Calculated properties

A (110)-oriented surface of MoGeSi (I4mm) (4.6 Å thin film) was studied in vdW-DF-C09, where its work function Φ equals 4.25 eV.
Within BLYP, a (110)-oriented surface of intermetallic Ru$_2$Cu$_3$Al$_5$ (C2/m) (15.9 Å thin film) is found to have a work function Φ of 3.91 eV.